We ran r²SCAN on orthorhombic BaNiSi2 (Pmmn, #59) (remark: metallic, and in good metals electrons carry most of the heat) and found that its B/G ratio is 2.29, its speed of sound (longitudinal) is 4.70 km s⁻¹, its shear-wave speed cs is 2.47 km s⁻¹, its average acoustic velocity is 2.76 km s⁻¹, its TD is 299 K and its minimum lattice thermal conductivity κ_min is 0.71 W m-1 K-1. When monoclinic tantalum pentoxide (Ta2O5) (Cm, #8) is calculated with r²SCAN, the B/G ratio is 1.88, the speed of sound (longitudinal) is 5.56 km s⁻¹, the shear-wave speed cs is 3.10 km s⁻¹, the average acoustic velocity is 3.46 km s⁻¹, the TD is 440 K and the minimum lattice thermal conductivity κ_min is 1.2 W m-1 K-1. In experiments on Ta2O5 (phase not stated), the longitudinal speed of sound is 4.8 km/s (textured polycrystalline sputtered film) and the transverse speed of sound is 2.6 km/s (textured sputtered film, surface acoustic waves). When NiNb2O6 (C2/m) is calculated with r2SCAN+U, the B/G ratio is 2.08, the speed of sound (longitudinal) is 7.41 km s⁻¹, the shear-wave speed cs is 4.01 km s⁻¹, the average acoustic velocity is 4.47 km s⁻¹, the TD is 593 K and the minimum lattice thermal conductivity κ_min is 1.7 W m-1 K-1. When hexagonal CaMg15 (P-6m2, #187) is calculated with r²SCAN (remark: metallic, and in good metals electrons carry most of the heat), the B/G ratio is 1.98, the speed of sound (longitudinal) is 5.91 km s⁻¹, the shear-wave speed cs is 3.25 km s⁻¹, the average acoustic velocity is 3.62 km s⁻¹, the TD is 376 K and the minimum lattice thermal conductivity κ_min is 0.84 W m-1 K-1. When alpha-stannous pyrophosphate is calculated with r²SCAN, the B/G ratio is 1.07, the speed of sound (longitudinal) is 3.80 km s⁻¹, the shear-wave speed cs is 2.45 km s⁻¹, the average acoustic velocity is 2.69 km s⁻¹, the TD is 322 K and the minimum lattice thermal conductivity κ_min is 0.78 W m-1 K-1. When orthorhombic ScNi3B2 (Imma, #74) is calculated with r²SCAN (remark: metallic, and in good metals electrons carry most of the heat), the B/G ratio is 1.80, the speed of sound (longitudinal) is 7.61 km s⁻¹, the shear-wave speed cs is 4.30 km s⁻¹, the average acoustic velocity is 4.78 km s⁻¹, the TD is 658 K and the minimum lattice thermal conductivity κ_min is 1.9 W m-1 K-1. When monoclinic AgAu4Sn (C2/m, #12) is calculated with r²SCAN (remark: metallic, and in good metals electrons carry most of the heat), the B/G ratio is 9.38, the speed of sound (longitudinal) is 2.89 km s⁻¹, the shear-wave speed cs is 0.88 km s⁻¹, the average acoustic velocity is 1.01 km s⁻¹, the TD is 113 K and the minimum lattice thermal conductivity κ_min is 0.37 W m-1 K-1. We ran r²SCAN on PrFe4Sb12 (Im-3) (remark: metallic, and in good metals electrons carry most of the heat) and found that its B/G ratio is 1.26, its speed of sound (longitudinal) is 4.47 km s⁻¹, its shear-wave speed cs is 2.78 km s⁻¹, its average acoustic velocity is 3.06 km s⁻¹, its TD is 322 K and its minimum lattice thermal conductivity κ_min is 0.69 W m-1 K-1.